Task: estimate the DFT (r2SCAN) result for VFeTlSe3 in P21/m, #11.
Answer: dNN(Fe–Se) 2.33 Å, dNN(V–Se) 2.59 Å and dNN(Tl–Se) 3.11 Å